Calculated properties

Mn on Al's site in wurtzite AlN (space group P63mc) (charge -1, spin 5/2, about C3v symmetry, nucleus: Al with 4 N at 1.84 to 1.91 Å, 3.12 Å from the atom with the most spin, mean of 6 alike) was studied in DD-PBE0 on HSE06 geometries (remark: the isotropic part lacks core polarization), where its isotropic hyperfine parameter a for ²⁷Al equals 2.80 MHz and its axial part b of the aluminum-27 hyperfine interaction (A∥ = A_iso + 2b) equals 0.60 MHz.

The Zn-Si pair (Zn_Al–Si_Al) in alpha-Al₂O₃ (space group R3̄c, No. 167) (charge -1, spin 1/2, about C1 symmetry, nucleus: Al with 6 O at 1.84 to 1.97 Å, 3.37 Å from the atom with the most spin) was studied in DD-PBE0 on HSE06 geometries (remark: this charge is never the stable one; the isotropic part lacks core polarization), where its isotropic hyperfine parameter a for ²⁷Al equals 16.3 MHz and its axial part b of the aluminum-27 hyperfine interaction (A∥ = A_iso + 2b) equals 1.08 MHz.